Compound	Space group	Theory	Result	experimental value
tetragonal HfNa<sub>4</sub>Se<sub>4</sub>	P4<sub>2</sub>/nmc	r²SCAN+rVV10	energy of formation -1.36 eV per atom	-
trigonal Mn<sub>2</sub>BiO<sub>6</sub>	P-31m	r²SCAN+rVV10	bulk modulus 169 GPa	-
monoclinic HfSc<sub>5</sub>N<sub>5</sub>	C2/m	r²SCAN+rVV10	energy of formation -2.04 eV per atom	-
AgCuAl2Te4	I-4	hybrid DFT (HSE06)	calculated least direct gap 2.08 eV; calculated band gap with spin-orbit coupling 1.86 eV	-
Co3NiSi8	Pm-3m	DFT (r2SCAN)	shear modulus 85 GPa; Young's modulus 223 GPa	-
eta-Sn<sub>4</sub>Au	Ccce	r²SCAN+rVV10	shear modulus 17 GPa; Young's modulus 46 GPa	Sn4Au (orthorhombic, Aea2): Young's modulus = 71 GPa
orthorhombic Pb<sub>3</sub>FeMn<sub>2</sub>	Cmmm	DFT (r2SCAN)	volume 22.2 Å³ per atom	-
orthorhombic Zn<sub>3</sub>AgBa<sub>2</sub>(111) surface	Fmmm	DFT (r2SCAN)	surface energy 0.51 J/m²	-